Computed values

[LDA] Al₃Ga₃TeSe₂S₃ (space group P31m), under biaxial strain of -2% in the (0001) plane: energy difference ΔE with respect to the unstrained lattice = 7.323 meV atom⁻¹, average in-plane stress (tensile positive) = -2.527 GPa